At the PET-OMat-S (machine-learned potential) level, BaFe2TiO6 (R3) shows a polycrystalline shear modulus in the Voigt-Reuss-Hill approximation of 55.90 GPa, a Hill-averaged Young's modulus of 147.4 GPa, an elastic stiffness coefficient c11 of 254.5 GPa, an elastic stiffness coefficient c12 of 100.0 GPa, an elastic stiffness coefficient c13 of 73.74 GPa and an elastic stiffness coefficient c33 of 222.0 GPa.